Computed values

We ran BEEF-vdW on SBN50 (BaSrNb4O12) (P2/m, monoclinic) ((100)-plane biaxial strain: -2.4%) and found that its electron effective mass is 1.21 electron masses.

When Ba3SrTa2O9 (P63/m) is calculated with DD-r2SCANH, the calculated smallest direct gap is 6.932 eV.

When C6H9N3S2 (P2_1, monoclinic) ((001)-plane biaxial strain: -1.2%) is calculated with HSE06+D3(BJ), the calculated band gap is 2.85 eV.

We ran PBEsol+DMFT on FePtSe4 (P2_1/c, monoclinic) and found that its calculated band gap is 0.00 eV.

When LiAl2TaO6 (R-3, rhombohedral) is calculated with SCAN, the hole mass (harmonic mean over directions) is 1.887 m_e.

When GaAl5As6 (Pmm2, orthorhombic) (+2.4% biaxial strain in (001), no Poisson relaxation) is calculated with LDA, the energy relative to the unstrained cell is 12.96 meV/atom and the mean in-plane stress, positive in tension is 3.704 GPa.

When Co2Ru4Ni6Cu3 (C2/m, monoclinic) is calculated with PBEsol, the density of states within about 0.4 eV of the Fermi level is 1.202 states/eV per atom, the spin polarisation near the Fermi level is -12.74 % and the largest spin moment on one atom is 0.962 μB.

When SrAuGe3 (I4mm, tetragonal) is calculated with PBEsol, the density of states within about 0.2 eV of the Fermi level is 0.251 states/eV per atom.

When Co8InSiAl6 (Fmmm, orthorhombic) is calculated with PBEsol, the density of states within about 0.4 eV of the Fermi level is 0.576 states/eV per atom, the spin polarisation near the Fermi level is 11.17 % and the largest spin moment on one atom is 0.237 μB.

We ran r2SCAN+SOC on Hf2Zr2C3O (R-3m, rhombohedral) (at 15 GPa) and found that its volume is 11.9 Å³ per atom.

When In2CN2O2 (P6_3/mmc, hexagonal) is calculated with PBEsol, the electron effective mass is 0.41 electron masses.

When TlCuTiTe3 (P21/m) is calculated with r²SCAN, the calculated smallest direct gap is 0.222 eV.